ZnCd2Te3 [No. 8] by GGA-PBEsol -> volume per atom 32.0 Å^3/atom
Co2FeAl [No. 123] by MACE-MPA-0 (machine-learned potential) -> compression modulus 184 GPa
HfSe3, 2D slab by r²SCAN -> E_form -1.15 eV/atom
YScNb2O8 [P2] by SevenNet-0 (machine-learned potential) (remark: doubtful: the cell is unstable against strain in DFT) -> shear modulus (VRH average) 40.34 GPa, Young's modulus E in the Hill approximation 109.5 GPa, νH 0.358, longitudinal wave velocity of the polycrystalline aggregate 6.104 km/s, shear sound speed (polycrystalline) 2.873 km/s, ΘD (elastic) 412.9 K
Sc2InAlN4 [No. 12], (010) surface, 4.8 Å film by GGA-PBE -> calculated Eg 0.30 eV
K2BiSbTe4 [No. 12], (010) surface, 6.7 Å film by GGA-PBEsol -> calculated Eg 0.60 eV
GeSnC2 [R3m], (11-20) surface, 6.8 Å film by PET-MAD-S 1.6 (machine-learned potential) -> surface energy σ 0.80 J/m2
In2TeSe [R3m] by PBE+D4 (remark: doubtful: the gap is so narrow that the bands may be crossed or inverted) -> calculated smallest valence-to-conduction band gap at the same k-point 0.110 eV
ZrGeO4 [No. 88], (001) surface, 7.9 Å film by r²SCAN -> VBM depth below vacuum 7.83 eV
TaNbRu2 [No. 123], (110) surface, 8.7 Å film by GGA-PBE -> mean nearest-neighbour distance 2.653 Å, slab thickness between the outermost nuclei 6.718 Å, shortest interatomic distance d_min 2.577 Å
PtCuAl4 [No. 123], Co-on-Cu substitution, 1 in 4 by SCAN (remark: doubtful: it includes the strain energy of another functional's geometry) -> substitution energy -0.12 eV
MgZnGeSiN4 [No. 1] by r²SCAN -> volume per atom 11.0 Å^3/atom